DFT results

Calculations on orthorhombic CrAlCa2O5 [Ima2, #46] with r2SCAN+U yield an average second-order on-site IFC of Ca atoms of 135 N/m, an average second-order on-site IFC of Al atoms of 446 N/m, an average second-order on-site IFC of Cr atoms of 382 N/m and an average second-order on-site IFC of O atoms of 223 N/m.
With r2SCAN+rVV10, we obtain for monoclinic CrTeSe4 [P2/m, #10] an average second-order on-site IFC of Cr atoms of 159 N/m, an average second-order on-site IFC of Te atoms of 143 N/m and an average second-order on-site IFC of Se atoms of 97 N/m.
With r²SCAN, we obtain for orthorhombic Bi2Rh2NbY [Pmn21, #31] an average second-order on-site IFC of Y atoms of 138 N/m, an average second-order on-site IFC of Nb atoms of 171 N/m, an average second-order on-site IFC of Rh atoms of 161 N/m and an average second-order on-site IFC of Bi atoms of 162 N/m.
Calculations on BaFe2P2 [I4/mmm] with r²SCAN yield an average second-order on-site IFC of Ba atoms of 60 N/m, an average second-order on-site IFC of Fe atoms of 164 N/m and an average second-order on-site IFC of P atoms of 148 N/m.
With r2SCAN+rVV10, we obtain for cubic HfAg3NaSe4 [P-43m, #215] an average second-order on-site IFC of Na atoms of 27 N/m, an average second-order on-site IFC of Ag atoms of 57 N/m, an average second-order on-site IFC of Hf atoms of 261 N/m and an average second-order on-site IFC of Se atoms of 123 N/m.
With r2SCAN+rVV10, we obtain for Cs3RbK2Bi2 [P3m1] an average second-order on-site IFC of Cs atoms of 19 N/m, an average second-order on-site IFC of Rb atoms of 16 N/m, an average second-order on-site IFC of K atoms of 21 N/m and an average second-order on-site IFC of Bi atoms of 32 N/m.
Calculations on hexagonal Mo3WS8 [P-6m2, #187] with r2SCAN+rVV10 yield an average second-order on-site IFC of W atoms of 446 N/m, an average second-order on-site IFC of Mo atoms of 422 N/m and an average second-order on-site IFC of S atoms of 214 N/m.
With r2SCAN+rVV10, we obtain for Zn3TeSe2 [Cc] an average second-order on-site IFC of Zn atoms of 97 N/m, an average second-order on-site IFC of Te atoms of 139 N/m and an average second-order on-site IFC of Se atoms of 137 N/m.
Calculations on tetragonal TiCrSbO6 [P42nm, #102] with r2SCAN+U yield an average second-order on-site IFC of Cr atoms of 350 N/m, an average second-order on-site IFC of Ti atoms of 314 N/m, an average second-order on-site IFC of Sb atoms of 560 N/m and an average second-order on-site IFC of O atoms of 244 N/m.
With r2SCAN+rVV10, we obtain for Cs2PdH4 [P42/mnm] an average second-order on-site IFC of Cs atoms of 28 N/m, an average second-order on-site IFC of Pd atoms of 290 N/m and an average second-order on-site IFC of H atoms of 75 N/m.
With r²SCAN, we obtain for Gd3MnAlS7 [P63] an average second-order on-site IFC of Gd atoms of 114 N/m, an average second-order on-site IFC of Mn atoms of 82 N/m, an average second-order on-site IFC of Al atoms of 216 N/m and an average second-order on-site IFC of S atoms of 120 N/m.
Calculations on tetragonal Ta2TiO6 [P42/mnm, #136] with r2SCAN+U yield an average second-order on-site IFC of Ti atoms of 195 N/m, an average second-order on-site IFC of Ta atoms of 407 N/m and an average second-order on-site IFC of O atoms of 207 N/m.
Calculations on triclinic V2MgO2F6 [P1, #1] with r2SCAN+U yield an average second-order on-site IFC of Mg atoms of 195 N/m, an average second-order on-site IFC of V atoms of 521 N/m, an average second-order on-site IFC of O atoms of 268 N/m and an average second-order on-site IFC of F atoms of 136 N/m.
With r²SCAN, we obtain for HoTl [Pm-3m] an average second-order on-site IFC of Ho atoms of 71 N/m and an average second-order on-site IFC of Tl atoms of 59 N/m.
With r²SCAN, we obtain for triclinic SnZnF4 [P-1, #2] an average second-order on-site IFC of Zn atoms of 165 N/m, an average second-order on-site IFC of Sn atoms of 132 N/m and an average second-order on-site IFC of F atoms of 88 N/m.
Calculations on monoclinic Ru2NiSr6O12 [C2/m, #12] with r2SCAN+U yield an average second-order on-site IFC of Sr atoms of 110 N/m, an average second-order on-site IFC of Ni atoms of 218 N/m, an average second-order on-site IFC of Ru atoms of 599 N/m and an average second-order on-site IFC of O atoms of 171 N/m.
Calculations on orthorhombic strontium tellurate [Pbcn, #60] with r²SCAN yield an average second-order on-site IFC of Sr atoms of 106 N/m, an average second-order on-site IFC of Te atoms of 757 N/m and an average second-order on-site IFC of O atoms of 231 N/m.
Calculations on monoclinic Nb2MnMg2O8 [C2/c, #15] with r2SCAN+U yield an average second-order on-site IFC of Mg atoms of 179 N/m, an average second-order on-site IFC of Mn atoms of 128 N/m, an average second-order on-site IFC of Nb atoms of 548 N/m and an average second-order on-site IFC of O atoms of 219 N/m.
Calculations on SmBS3 [Pna21] with r²SCAN yield an average second-order on-site IFC of Sm atoms of 111 N/m, an average second-order on-site IFC of B atoms of 295 N/m and an average second-order on-site IFC of S atoms of 168 N/m.
Calculations on orthorhombic TiK2F5 [Pnma, #62] with r2SCAN+U yield an average second-order on-site IFC of K atoms of 39 N/m, an average second-order on-site IFC of Ti atoms of 377 N/m and an average second-order on-site IFC of F atoms of 99 N/m.
Calculations on LaYV2O8 [I-4m2] with r²SCAN yield an average second-order on-site IFC of La atoms of 227 N/m, an average second-order on-site IFC of Y atoms of 167 N/m, an average second-order on-site IFC of V atoms of 807 N/m and an average second-order on-site IFC of O atoms of 233 N/m.
With r²SCAN, we obtain for monoclinic PbNa4Ge2S6 [C2, #5] an average second-order on-site IFC of Na atoms of 30 N/m, an average second-order on-site IFC of Pb atoms of 56 N/m, an average second-order on-site IFC of Ge atoms of 259 N/m and an average second-order on-site IFC of S atoms of 103 N/m.
With r2SCAN+U, we obtain for monoclinic CrCa2SbO6 [P21/c, #14] an average second-order on-site IFC of Ca atoms of 133 N/m, an average second-order on-site IFC of Cr atoms of 330 N/m, an average second-order on-site IFC of Sb atoms of 602 N/m and an average second-order on-site IFC of O atoms of 209 N/m.
With r2SCAN+U, we obtain for MgVF6 [P-1] an average second-order on-site IFC of Mg atoms of 176 N/m, an average second-order on-site IFC of V atoms of 566 N/m and an average second-order on-site IFC of F atoms of 139 N/m.
With r²SCAN, we obtain for orthorhombic Mg3CaO4 [Pmmm, #47] an average second-order on-site IFC of Ca atoms of 242 N/m, an average second-order on-site IFC of Mg atoms of 152 N/m and an average second-order on-site IFC of O atoms of 171 N/m.
Calculations on orthorhombic Fe4O5 [Cmcm, #63] with r2SCAN+U yield an average second-order on-site IFC of Fe atoms of 182 N/m and an average second-order on-site IFC of O atoms of 169 N/m.
With r2SCAN+rVV10, we obtain for monoclinic ZnHgTe2 [Cm, #8] an average second-order on-site IFC of Hg atoms of 67 N/m, an average second-order on-site IFC of Zn atoms of 82 N/m and an average second-order on-site IFC of Te atoms of 114 N/m.
Calculations on scheelite-type rubidium periodate with r²SCAN yield an average second-order on-site IFC of Rb atoms of 38 N/m, an average second-order on-site IFC of I atoms of 995 N/m and an average second-order on-site IFC of O atoms of 234 N/m.
Calculations on rhombohedral Sr3Fe2Se6O18 [R-3c, #167] with r2SCAN+U yield an average second-order on-site IFC of Sr atoms of 101 N/m, an average second-order on-site IFC of Fe atoms of 235 N/m, an average second-order on-site IFC of Se atoms of 550 N/m and an average second-order on-site IFC of O atoms of 224 N/m.
Calculations on tetragonal GaMg2AgS4 [I-42m, #121] with r²SCAN yield an average second-order on-site IFC of Ag atoms of 44 N/m, an average second-order on-site IFC of Mg atoms of 111 N/m, an average second-order on-site IFC of Ga atoms of 187 N/m and an average second-order on-site IFC of S atoms of 140 N/m.
Calculations on monoclinic magnesium metaborate [C2/c, #15] with r²SCAN yield an average second-order on-site IFC of Mg atoms of 164 N/m, an average second-order on-site IFC of B atoms of 513 N/m and an average second-order on-site IFC of O atoms of 392 N/m.
Calculations on rhombohedral CrMgF6 [R-3, #148] with r2SCAN+U yield an average second-order on-site IFC of Mg atoms of 169 N/m, an average second-order on-site IFC of Cr atoms of 615 N/m and an average second-order on-site IFC of F atoms of 145 N/m.